DFT results

a 4-atom Cu cluster on Si(111), with one H on each top Si atom, unreacted with the surface; RPA@PBEsol//r2SCAN+rVV10 (remark: rests on an intact structure that is metastable against reacting with the surface; not checked against measurements; its convergence wasn't tested); energy of the heaped or upright form less the flat-lying form: 0.14 eV
amorphous indium gallium zinc oxide with an atomic ratio of In:Ga:Zn = 2:3:1, Ga atom (bonded to 6 O; 3.79 Å from the defect) at an O vacancy holding one H (charge -1; as H on metal; the missing O was bonded to 2 In and 1 Ga; nearest metals Ga at 1.8 Å, In at 2.2 Å, In at 2.2 Å, Ga at 3.4 Å and In at 3.5 Å); DFT-r2SCAN (remark: not checked against measurements; a learned potential made the glass; it may ionize in a larger cell; metals trap two of the electrons, and in HSE06 such forms are almost never as stable as charge +1; includes a lasting rearrangement of the glass; without the cell's charged background, about 0.2 eV higher per unit of positive charge; with the core hole its sign may differ); Ga 1s BE shift (initial state only) vs. mean Ga BE of the defect-free film: -0.20 eV; initial-state Ga 1s core-level binding energy shift relative to the same atom in the defect-free structure: -0.01 eV